Calculated properties

crystal	space group	functional	400–700 nm absorption cross section per volume of a sphere in water in the small-particle limit [μm²/μm³]	700–1350 nm absorption cross section per volume of a sphere in water in the small-particle limit [μm²/μm³]
trigonal Cr2TaO6 (chromium tantalum oxide)	P-31m	r2SCAN+U	3.9	5.8
cubic EuRh3C (europium rhodium carbide)	Pm-3m	r²SCAN	13	3.4
hexagonal Th6RuTe2 (thorium ruthenium telluride)	P-62m	r2SCAN+rVV10	17	3.2
hexagonal Ca3Mg intermetallic	P63/mmc	r²SCAN	63	4.1